Computed values

| crystal | case | method | remark | mean tilt of the tails from the surface normal [degrees] |
|---|---|---|---|---|
| clean θ-TaN(0001) (Ta-terminated) | ordered monolayer of the carboxylic acid C19H38O2 (R-COOH → RCOO* + ½ H2, R = octadecyl), 3.84 molecules per nm², 2 per cell | rev-vdW-DF2 | this kind of calculation missed its lab check; such tilts were far too large; a carboxylate has bent over, and binds through its carbon too; a packing with broken molecules is lower, so the layer may not last | 47 |
| hydroxylated monoclinic HfO2(001), with 7.6 bridging OH per nm² | ordered monolayer of the aminosilane C12H29NSi (O-H* + R-SiMe2(NMe2) → O-SiMe2R* + HNMe2, R = octyl), 2.53 molecules per nm², 2 per cell | rev-vdW-DF2 | this kind of calculation missed its lab check; such tilts were far too large | 54.5 |
| bare AlN(10-10) surface | ordered monolayer of the sulfonic acid C4H10O3S (R-SO3H → RSO3* + H*, R = butyl, H* on a surface anion), 4.32 molecules per nm², 2 per cell | rev-vdW-DF2 | this kind of calculation missed its lab check; such tilts were far too large | 23 |
| bare Au(111) | ordered monolayer of the phosphonic acid C7H9O3P (R-PO(OH)2 → RPO3H* + ½ H2, R = benzyl), 3.92 molecules per nm², 2 per cell | rev-vdW-DF2 | this kind of calculation missed its lab check; such tilts were far too large; without the herringbone reconstruction | 49 |
| clean Co(0001) | ordered monolayer of the alcohol C10H5F17O (R-OH → RO* + ½ H2, R = 1H,1H,2H,2H-perfluorodecyl), 3.81 molecules per nm², 2 per cell | rev-vdW-DF2 | this kind of calculation missed its lab check; such tilts were far too large | 27 |
| bare MgO(100) | ordered monolayer of the amine C12H27N (R-NH2 → RNH2*, R = dodecyl), 4.55 molecules per nm², 2 per cell | rev-vdW-DF2 | this kind of calculation missed its lab check; such tilts were far too large | 39 |
| clean (001) surface of monoclinic ZrO2 | ordered monolayer of the sulfonic acid C6H6O3S (R-SO3H → RSO3* + H*, R = phenyl, H* on a surface anion), 2.48 molecules per nm², 2 per cell | rev-vdW-DF2 | this kind of calculation missed its lab check; such tilts were far too large; includes a rearrangement of the surface | 53.5 |
| bare Ag(111) | ordered monolayer of the phosphonic acid C6H7O3P (R-PO(OH)2 → RPO3H* + ½ H2, R = phenyl), 3.97 molecules per nm², 2 per cell | rev-vdW-DF2 | this kind of calculation missed its lab check; such tilts were far too large | 30 |